Calculated properties

DFT-r2SCAN predicts that an additional tin atom in the amorphous WSi$_{2}$ matrix (atom relaxed after insertion at the largest voids, unweighted mean over sites) (remark: a learned potential made the glass) has an atoms-in-molecules (AIM) charge on Sn in its relaxed site of 0.30 e, a V$_{Bader}$(Sn) at the energy minimum of 18.2 Å3, a magnetic moment of Sn at rest of 0 μB and an equilibrium distance between Sn and the closest atom of 2.60 Å.